Within GGA-PBEsol, AgBiO2 (P21/m) is found to have an energy relative to the C2/m structure of -38.99 meV/atom.